formula & symmetry & system & functional & remark & result \\
\hline
Ga$_4$Pt$_5$Ba$_2$ & Fmmm, no. 69 & - & HSE06 & - & density of states within about 0.4 eV of the Fermi level 0.311 states/eV per atom \\
SnAsSe$_3$ & R3m, no. 160 & 2D slab, 1-layer-thick film & r2SCAN+D3(BJ) & - & cleavage energy 0.36 J/m2 \\
ordered Sn$_{0.3125}$Ge$_{0.5625}$Si$_{0.125}$ & Cm, no. 8 & neutral V$_{\mathrm{Sn}}$ defect (site 5 of 5), 48 atoms per supercell & HSE03 & - & density of states within about 0.4 eV of the Fermi level 0.151 states/eV per atom \\
Y$_2$GeAs & - & thin film exposing the (010) face, thickness ≈ 11 Å, indices referred to the ordered cell & PBEsol & - & lattice constant a 3.969 Å; lattice constant b 4.176 Å; mean distance to the nearest neighbour 2.816 Å; height between the outermost atoms 8.526 Å \\
Ti$_2$SiN & R$\bar{3}$m, no. 166 & - & HISS & - & calculated band gap 0.00 eV \\
Hg$_3$S$_2$Se & Cm, no. 8 & - & HSE06 & - & calculated widest gap near the Fermi level 0.252 eV; calculated gap between filled and empty levels 0.252 eV \\
ZnLiKTe$_2$ (100) surface & I$\bar{4}$m2, no. 119 & 8.7 Å thick & PET-OMat-S (machine-learned potential) & - & surface energy 0.25 J/m2 \\
NbTiHfN$_3$ & P3m1, no. 156 & - & SevenNet-0 (machine-learned potential) & without LO-TO splitting & top optical phonon 564 cm-1 \\
Ta$_2$Hf$_3$S$_2$Se$_8$ & P1, no. 1 & - & HISS & - & density of states within about 0.4 eV of the Fermi level 0.216 states/eV per atom \\
SnGaRu$_2$Sc$_4$ & R$\bar{3}$m, no. 166 & Al$_{\mathrm{Ga}}$ defect, on 1 of 4 sublattice sites & r2SCAN+SOC & - & substitution energy 0.28 eV \\
V$_3$P (110) surface & I$\bar{4}$, no. 82 & 13.1 Å thick & PET-OMat-S (machine-learned potential) & - & surface energy 2.16 J/m2 \\
AlInAuCuTe$_4$ & I$\bar{4}$, no. 82 & - & PBEsol & - & shear modulus (Hill average) 19.62 GPa; Young's modulus (Hill average) 52.46 GPa; highest zone-centre vibration of the computed cell 313.2 cm⁻¹; energy of mixing from Cu2InAlTe4 and Au2InAlTe4 in the I-42m structure -2.158 meV/atom; Poisson's ratio (Hill average) 0.337; longitudinal speed of sound in a polycrystal 3.527 km/s \\
WReSeS3 & - & sheet & PET-OMat-S (machine-learned potential) & - & energy of formation -0.55 eV/atom \\
Al$_{12}$NbTaTi$_2$ & P4/mmm, no. 123 & - & PET-OMat-S (machine-learned potential) & - & energy of formation -0.38 eV/atom \\
AuPtW (001) surface & P4/nmm, no. 129 & 12.3 Å thick & HSE06 & - & calculated band gap 0.00 eV \\
GaIn$_4$Ag$_3$Ba$_2$ & C222, no. 21 & - & r2SCAN & - & lattice constant a 6.765 Å; lattice constant b 6.775 Å; lattice constant c 11.68 Å \\
RuVMoZr$_3$Si$_3$ & Pm, no. 6 & - & rSCAN & doubtful: it includes the strain energy of another functional's geometry & energy of formation -0.82 eV/atom \\
RhLaGe (11$\bar{2}$0) surface & P6$_3$/mmc, no. 194 & 4.2 Å thick & PBEsol & - & work function 3.83 eV \\
Pb$_2$FeLiO$_6$ & - & thin film exposing the (010) face, film thickness ~8 Å, plane indexed on the ordered lattice, Sn replacing the outermost Pb atoms & BEEF-vdW & - & work function 5.40 eV \\
CoIrCaSi$_2$ (100) surface & I$\bar{4}$m2, no. 119 & 7.9 Å thick & HSEsol & doubtful: it includes the strain energy of another functional's geometry & surface energy 2.17 J/m2 \\
La2Sc2Ge2N & I4/mmm & (100) surface, 6.5 Å film & r2SCAN & - & density of states within about 0.2 eV of the Fermi level 0.846 states/eV per atom \\
Pb$_3$SeTe$_2$ (010) surface & C2/c, no. 15 & 20.2 Å thick & r2SCAN & - & surface energy 0.34 J/m2 \\
Ta2GaC MAX phase & P63/mmc & La substituting for Ta, 1 in 16 & PBEsol & - & density of states within about 0.4 eV of the Fermi level 0.370 states/eV per atom \\
NbLi$_2$O$_3$ & C2/m, no. 12 & - & HSE12+SOC & - & mean electron mass 1.75 m_e \\